Simulation summary

bare (-111) surface of monoclinic HfO2, Si atom (bonded to 3 H and N, and to O of the surface) of intact adsorbed SiH3(NiPr2), coverage 0.76 per nm² | HSE06 ΔSCF on r2SCAN+rVV10 geometries (remark: not checked against measurements; at best metastable, as a reacted form is lower) | Si 2p3/2 binding energy shift relative to Si bonded to 3 H and N in gas-phase SiH3(NiPr2): -0.66 eV
bare W(110), Si atom (bonded to C and 3 Cl) of intact adsorbed Si(nPr)Cl3, coverage 0.88 per nm² | PBEsol ΔSCF on r2SCAN+rVV10 geometries (remark: not checked against measurements; at best metastable, as a reacted form is lower) | core-level Si 2p3/2 binding-energy shift (relative to Si bonded to C and 3 Cl in gaseous Si(nPr)Cl3, after adding the adsorbate-free surface's work function): -1.28 eV